We ran GGA-PBEsol on TaRuAs (F-43m) and found that its calculated band gap is 0.54 eV. When Ru3As7P5 (P1) (+3% uniaxial strain along [010], other dimensions held) is calculated with PBE0, the calculated band gap is 1.98 eV. We ran r²SCAN on Hf2GaSi3 (R-3m) and found that its calculated band gap is 0.00 eV. When TlNO3 (R3m) is calculated with HSE, the calculated band gap is 4.40 eV. When TlSbTeO6 (P312) is calculated with HSE, the calculated band gap is 3.30 eV. We ran AK13 on SrSn3O4 (P-62c) and found that its calculated band gap is 2.53 eV. We ran DFT-LDA on W4VZr (F-43m) and found that its calculated band gap is 0.00 eV. When Al2RuHf (I-4m2) is calculated with DFT-LDA (remark: doubtful: the gap is so narrow that the bands may be crossed or inverted), the calculated band gap is 0.14 eV. When RaLi2SiS4 (I-42m) is calculated with WC, the calculated band gap is 2.70 eV. We ran DD-r2SCANH on cubic MgRbCl3 ((110)-plane biaxial strain: +1%, cell clamped out of plane) and found that its calculated band gap is 7.80 eV. We ran r2SCAN+D3(BJ) on InSnAsSe (P3m1) and found that its calculated band gap is 0.36 eV. We ran r²SCAN on CaRaBaSO6 (F-43m) and found that its calculated band gap is 3.69 eV. We ran HSE on AlNaCs2Br5F (I4mm) and found that its calculated band gap is 4.04 eV. We ran r2SCAN+D3(BJ)-ATM on TiLi2Na2O4 (C2/m) (constrained to the Na2Li2HfO4 lattice) and found that its calculated band gap is 3.06 eV. When Al2NiPd3La2 (P3m1) is calculated with WC, the calculated band gap is 0.00 eV. We ran HSE on ScGe2TaO6 (Amm2) and found that its calculated band gap is 4.02 eV.